First-principles data

When the reaction 1/4 [CuCl]4(g) + 1/2 HCOOH(g) → Cu(s) + 1/2 CO2(g) + HCl(g) is calculated with rev-vdW-DF2 (remark: this method missed its lab check, putting depositions too far uphill), the ΔE$_{el}$ for the reaction is -0.13 eV, the Δ$_r$G at 200 °C, p$_i$ = 1 bar for every gas is -0.59 eV, the Δ$_r$G at 300 °C, p$_i$ = 1 bar for every gas is -0.67 eV and the Δ$_r$G at 400 °C, p$_i$ = 1 bar for every gas is -0.75 eV.
We ran RPBE//rev-vdW-DF2 on the reaction 3 Ni(s) + Al(CH3)3(g) → Ni3Al(s) + 3/4 C(s) + 9/4 CH4(g) (remark: this method missed its lab check, putting depositions too far uphill) and found that its ΔE$_{el}$ for the reaction is -2.82 eV, its Δ$_r$G at 200 °C, p$_i$ = 1 bar for every gas is -3.14 eV, its Δ$_r$G at 300 °C, p$_i$ = 1 bar for every gas is -3.22 eV and its Δ$_r$G at 400 °C, p$_i$ = 1 bar for every gas is -3.28 eV.
We ran optB88-vdW//rev-vdW-DF2 on the reaction Co(iPr-amd)2(g) + 3 SiH2I2(g) → CoSi2(s) + 2 HiPr-amd(g) + SiI2(g) + 4 HI(g) (HiPr-amd: N,N'-diisopropylacetamidine, iPr-amd: N,N'-diisopropylacetamidinate) (remark: this method missed its lab check, putting depositions too far uphill) and found that its ΔE$_{el}$ for the reaction is 0.88 eV, its Δ$_r$G at 200 °C, p$_i$ = 1 bar for every gas is -1.19 eV, its Δ$_r$G at 300 °C, p$_i$ = 1 bar for every gas is -1.61 eV and its Δ$_r$G at 400 °C, p$_i$ = 1 bar for every gas is -2.03 eV.
We ran r2SCAN+rVV10//rev-vdW-DF2 on the reaction Zr(N(CH3)2)4(g) + 2 SiH3N(CH3)2(g) → ZrSi2(s) + 6 CH3NCH2(g) + 6 H2(g) (remark: this method missed its lab check, putting depositions too far uphill) and found that its ΔE$_{el}$ for the reaction is 8.05 eV, its Δ$_r$G at 200 °C, p$_i$ = 1 bar for every gas is 1.36 eV, its Δ$_r$G at 300 °C, p$_i$ = 1 bar for every gas is 0.20 eV and its Δ$_r$G at 400 °C, p$_i$ = 1 bar for every gas is -0.97 eV.
We ran rev-vdW-DF2 on the reaction Pt(CH3)2(CO)2(g) + 3 O3(g) → Pt(s) + 5/2 CO2(g) + 3 O2(g) + 3/2 CH4(g) (remark: this method missed its lab check, putting depositions too far uphill) and found that its ΔE$_{el}$ for the reaction is -12.54 eV, its Δ$_r$G at 200 °C, p$_i$ = 1 bar for every gas is -14.10 eV, its Δ$_r$G at 300 °C, p$_i$ = 1 bar for every gas is -14.44 eV and its Δ$_r$G at 400 °C, p$_i$ = 1 bar for every gas is -14.76 eV.
When the reaction 7 AlH3(N(CH3)3)(g) + ZrF4(g) → ZrAl3(s) + 4 AlH2F(g) + 7 N(CH3)3(g) + 13/2 H2(g) is calculated with RPBE//rev-vdW-DF2 (remark: this method missed its lab check, putting depositions too far uphill), the ΔE$_{el}$ for the reaction is 1.44 eV, the Δ$_r$G at 200 °C, p$_i$ = 1 bar for every gas is -5.01 eV, the Δ$_r$G at 300 °C, p$_i$ = 1 bar for every gas is -6.23 eV and the Δ$_r$G at 400 °C, p$_i$ = 1 bar for every gas is -7.45 eV.
When the reaction 5 MoOCl4(g) + 13 SiH4(g) → Mo5Si3(s) + 5 SiCl4(g) + 5 SiO(g) + 26 H2(g) is calculated with optB88-vdW//rev-vdW-DF2 (remark: this method missed its lab check, putting depositions too far uphill), the ΔE$_{el}$ for the reaction is -7.38 eV, the Δ$_r$G at 200 °C, p$_i$ = 1 bar for every gas is -17.79 eV, the Δ$_r$G at 300 °C, p$_i$ = 1 bar for every gas is -19.76 eV and the Δ$_r$G at 400 °C, p$_i$ = 1 bar for every gas is -21.77 eV.
When the reaction 2 Ti(N(CH3)2)2Cl2(g) + 2 SiH4(g) → TiSi2(s) + TiCl4(g) + 4 CH3NCH2(g) + 6 H2(g) is calculated with rev-vdW-DF2 (remark: this method missed its lab check, putting depositions too far uphill), the ΔE$_{el}$ for the reaction is 5.47 eV, the Δ$_r$G at 200 °C, p$_i$ = 1 bar for every gas is 0.47 eV, the Δ$_r$G at 300 °C, p$_i$ = 1 bar for every gas is -0.40 eV and the Δ$_r$G at 400 °C, p$_i$ = 1 bar for every gas is -1.28 eV.
We ran RPBE//rev-vdW-DF2 on the reaction MoF5(g) + 5/4 SiHCl3(g) + 5/4 H2(g) → Mo(s) + 5/4 SiF4(g) + 15/4 HCl(g) (remark: this method missed its lab check, putting depositions too far uphill) and found that its ΔE$_{el}$ for the reaction is -2.44 eV, its Δ$_r$G at 200 °C, p$_i$ = 1 bar for every gas is -3.15 eV, its Δ$_r$G at 300 °C, p$_i$ = 1 bar for every gas is -3.30 eV and its Δ$_r$G at 400 °C, p$_i$ = 1 bar for every gas is -3.44 eV.
When the reaction Ti(N(CH3)2)3Cp(g) + N2H4(g) → TiN(s) + CpH(g) + HN(CH3)2(g) + 2 CH3NCH2(g) + 1/2 H2(g) + NH3(g) is calculated with RPBE//rev-vdW-DF2 (remark: this method missed its lab check, putting depositions too far uphill), the ΔE$_{el}$ for the reaction is -0.74 eV, the Δ$_r$G at 200 °C, p$_i$ = 1 bar for every gas is -3.64 eV, the Δ$_r$G at 300 °C, p$_i$ = 1 bar for every gas is -4.17 eV and the Δ$_r$G at 400 °C, p$_i$ = 1 bar for every gas is -4.69 eV.